Formula & Symmetry & Theory & Remark & net magnetization [μB/atom] \\
\hline
AcCrS$_3$ & Pnma & HSE06 & - & 0.0 \\
Cu$_3$Sn & Pm$\bar{3}$m & r2SCAN+rVV10 & - & 0.0 \\
CsTi$_2$SbO$_6$ & P$\bar{3}$ & r2SCAN & - & 0.0 \\
Ruddlesden-Popper Sr$_3$Hf$_2$O$_7$ & Cmc2$_1$ & r2SCAN & - & 0.0 \\
HoScS$_3$ & Pnma & r2SCAN & 4f moments left out & 0.0 \\
HfTa7Ge8As7Se & Pm & r2SCAN & - & 0.0 \\
Hf$_2$Zr$_3$Ga$_3$ & P6$_3$/mcm & PBEsol & - & 0.0 \\
La$_3$Ag & P4/mmm & r2SCAN+rVV10 & - & 0.0 \\
Li$_3$Mg$_2$CdBi$_3$ & Imm2 & r2SCAN+rVV10 & - & 0.0 \\
LiAlGe$_2$Si$_5$As$_2$ & P3m1 & r2SCAN & - & 0.0 \\
SrLaAlTiO$_6$ & F$\bar{4}$3m & r2SCAN & - & 0.0 \\
Mg5In & Cmcm & optB86b-vdW & - & 0.0 \\
Pa2ReC2 & I4/mmm & r2SCAN & - & 0.1 \\
Li$_5$MgZnAs$_3$ & P6$_3$mc & r2SCAN & - & 0.0 \\
Cu3TiTa3O11 & P6322 & r2SCAN+U & - & 0.0 \\
tetragonal platinum(II) sulfide & - & HSE06 & - & 0.0 \\
Cu$_5$Zn$_4$Al & R$\bar{3}$m & r2SCAN & - & 0.0 \\
Sc$_4$Ru$_2$ZnAl & P4/mmm & r2SCAN & - & 0.0 \\
zinc-blende gallium arsenide & F$\bar{4}$3m & HSE06+D3 & - & 0.0 \\
rhodium(III) oxide(III) & - & r2SCAN & - & 0.0 \\
SiTe2 & I-42d & r2SCAN+rVV10 & - & 0.0 \\
dibarium nitride & I4/mcm & r2SCAN+rVV10 & the magnetic order is undecided & 0.2 \\
BiMg$_2$AlTe$_2$ & P3m1 & r2SCAN+rVV10 & - & 0.0 \\
ordered Sr$_{0.5}$Ca$_{0.5}$N$_2$ & I4$_1$/amd & r2SCAN & - & 0.0 \\
MgHg$_2$ZnSe$_4$ & I$\bar{4}$2m & r2SCAN & - & 0.0 \\
Rb$_2$CdGe & Cmcm & r2SCAN & - & 0.0 \\
germanium ditelluride & P$\bar{3}$m1 & PBEsol & - & 0.0 \\
HgAsP & P4$_1$2$_1$2 & HSE06 & - & 0.0 \\
mercurous tungstate & C2/c & HSE06 & - & 0.0 \\
Ta$_7$B$_8$S$_8$ & P3m1 & r2SCAN & - & 0.0 \\
Ca$_3$BSb & Pm$\bar{3}$m & r2SCAN & - & 0.0 \\
rutile germania & P4$_2$/mnm & r2SCAN+rVV10 & - & 0.0 \\